First-principles data

compound, functional, remark, energy of the defect at the boundary minus that of the same defect in bulk WSi₂ [eV]
diffusion of the interstitial O along the (112)[1-10] symmetric tilt grain boundary in C11b WSi2, r2SCAN, not checked against measurements; some host atoms leave their sites in the lowest form, -2.04